{"compound": "AuMn", "space_group": "Pm-3m", "system": "+0.5% strain applied along the [001] axis", "method": "PET-OMat-S (machine-learned potential)", "energy relative to the unstrained structure [meV/atom]": 0.037, "uniaxial stress σ (positive in tension) [GPa]": 0.107}
{"compound": "GaCo5Ho", "space_group": "Pnma", "method": "DFT-PBE", "ΔE_f [eV atom⁻¹]": -0.21}